Computed values

MgBe₂As₂ [P3̄m1, No. 164]
functional: PBEsol
mean atomic volume: 15.7 Å3/atom

Mg₅ZnO₆ [P4/mmm, No. 123], +3% isotropic strain within the (001) plane
functional: HSE06
theoretical Eg^dir: 5.263 eV

wurtzite beryllium sulfide, at a pressure of 8 GPa
functional: HSE06
theoretical Eg^dir: 6.300 eV

Ga₃AlPAs₃ [P3m1, No. 156]
functional: PBEsol
lowest q = 0 optical phonon frequency ν_opt (minus sign if imaginary): 48.67 cm^-1